First-principles data

Task: estimate the r²SCAN result for an O atom (bonded to 1 In, 1 Ga and 1 Zn; 3.28 Å from the defect) at an O vacancy (charge +2; the missing O was bonded to 3 In and 1 Zn; nearest metals In at 2.1 Å, Zn at 2.2 Å, In at 2.4 Å, In at 2.9 Å and Ga at 3.0 Å) in amorphous InGaZnO$_4$ (a-InGaZnO$_4$) (remark: such values missed their lab check; a learned potential made the glass).
Answer: ¹⁷O NMR quadrupolar coupling parameter C_Q 5.17 MHz and quadrupolar asymmetry parameter η$_Q$ 0.24